First-principles data

[DFT-r2SCAN] Ba(BF4)2 [C2/m], no spin: calculated density = 3.72 g/cm^3, atomisation energy per atom = 5.41 eV per atom
[DFT-r2SCAN] Zr₃Te [I4̄]: ⟨ε_2^inter⟩ (λ = 800–2500 nm) = 40.2, average 700–1350 nm optical absorption per particle volume for a small spherical nanoparticle in water = 4.4 μm² per μm³, average 400–700 nm optical absorption per particle volume for a small spherical nanoparticle in water = 15.7 μm² per μm³